Simulation summary

## tetragonal TaPt8 intermetallic [No. 139], (001) surface plane, film thickness 7.8 Å
DFT (r2SCAN) results
density of states within about 0.2 eV of the Fermi level: 1.005 states/eV per atom

## trigonal Ba2Ag intermetallic [No. 157], neutral barium vacancy (11-fold site), 27-atom supercell, Ba-rich conditions
PET-MAD-S 1.6 (machine-learned potential) results
formation energy: 1.0 eV